HSE06 hybrid DFT predicts that a pair made of Ca incorporated on the Hf sublattice and Mg incorporated on the Hf sublattice (Ca$_{Hf}$–Mg$_{Hf}$) in monoclinic hafnium oxide (remark: the host may rearrange around Ca_Hf–Mg_Hf(0)) has a total magnetic moment in charge state 0 of 0 μ_B.